First-principles data

optB88-vdW predicts that Zr2TaNbSe4Te4 (No. 12) has a density of states within about 0.4 eV of the Fermi energy of 0.420 states/eV per atom.

HSE12s gives a BaFeO6I(11-20) slab (No. 149) (5.2 Å thick film) (remark: not the ground state) a valence band maximum below the vacuum level of 7.44 eV.